Task: estimate the MACE-MPA-0+D3(BJ) (machine-learned potential) result for Al2GaP3 (No. 44).
Answer: formation energy -0.52 eV per atom

Task: estimate the DFT (PBE) result for NbIn3N4 (Pm-3m) (remark: doubtful: it includes the strain energy of another functional's geometry).
Answer: formation energy 0.23 eV per atom